Computed values

| crystal | symmetry | system | theory | result | measured |
|---|---|---|---|---|---|
| CuAgGa2S2Se2 | P1 | - | GW (G0W0@r2SCAN) | theoretical band gap 1.33 eV | - |
| HfTa2NbC4 | P4/mmm | - | SevenNet-l3i5 (machine-learned potential) | isotropic shear modulus μ (Hill approximation) 164.9 GPa; isotropic Young's modulus in the Voigt–Reuss–Hill (VRH) scheme 417.2 GPa; elastic tensor component C11 506.4 GPa; elastic tensor component C12 253.0 GPa; elastic tensor component C13 127.1 GPa; elastic tensor component C33 637.1 GPa | - |
| MoN | P6_3/mmc | +1.5% uniaxial strain along [0001], other dimensions held | BEEF-vdW | theoretical band gap 0.00 eV | unstrained MoN (hexagonal, ordered, P63mc): band gap 0 eV (a metal, no gap) |
| Al2SiO5 | Cmcm | on the lattice of Al2TiO5 | DFT-PBEsol | softest optical mode frequency at q = 0 (negative if unstable) 125.9 1/cm; direction-averaged optical dielectric constant 3.261; mean long-wavelength refractive index 1.806 | unstrained Al2SiO5 (sillimanite, Pnma): refractive index 1.65 (average) |
| TaAu3 | I4/mmm | - | SevenNet-l3i5 (machine-learned potential) | atomic volume 17.7 A^3/atom | - |
| W5Ag | Cmmm | +1% biaxial strain in the (001) plane | BEEF-vdW | atomic volume 16.7 A^3/atom | - |
| ZnTe | P6_422 | - | SOGGA | ΔE relative to the ZB phase 108.9 meV/atom | - |
| PtAu2Zn | P4mm | - | DFT-r2SCAN | mass density 17.08 g/cm3; ⟨d_NN⟩ 2.712 angstrom; lattice constant a 2.886 angstrom; unit-cell parameter c 7.638 angstrom; mean Pt-site bond distance (CN = 12) 2.792 angstrom | - |